First-principles data

Crystal & Symmetry & System & Method & Remark & Result \\
\hline
α-Al2O3 & - & nearest-neighbor Cl_O–Y_Al pair, charge +2, spin 1/2, about C1 symmetry, nucleus: Cl with 3 Al at 2.15 to 2.25 Å and 1 Y at 2.55 Å, part of the defect, 6.12 Å from the atom with the most spin & PBEsol on HSE06 geometries & the sign means little, as η is near 1 & C_Q(³⁵Cl) 13.7 MHz \\
monoclinic ZrO2 & P2_1/c, monoclinic & nearest-neighbor Cl_O–Nb_Zr pair, charge +1, spin 1/2, on the O site with 3 Zr at a mean 2.09 Å, about C1 symmetry, nucleus: Cl with 1 Nb at 2.37 Å, 2 Zr at 2.45 to 2.62 Å and 3 O at 2.63 to 2.70 Å, part of the defect, 2.37 Å from the atom with the most spin & HSE06 & the sign means little, as η is near 1 & C_Q(³⁵Cl) -13.0 MHz; asymmetry parameter of the electric-field-gradient (EFG) tensor 0.91 \\
4H-SiC & - & nearest-neighbor Cl_C–Ti_Si pair, 4H polytype, charge +1, spin 1, on the quasi-cubic site of C and the quasi-cubic site of Si, about Cs symmetry, nucleus: Cl with 3 Si at 2.24 to 2.57 Å and 1 Ti at 2.41 Å, part of the defect, 2.41 Å from the atom with the most spin & HSE06 & the ground state is unsure & C_Q(³⁵Cl) 15.7 MHz; asymmetry parameter of the electric-field-gradient (EFG) tensor 0.77; Voronoi spin population of the atom 0.051 electrons; integrated s spin density inside the atomic PAW sphere 0.007 electrons; p-projected spin magnetization within the atom's PAW sphere -0.003 electrons; N_d↑ − N_d↓ in the atom's PAW sphere 0.013 electrons \\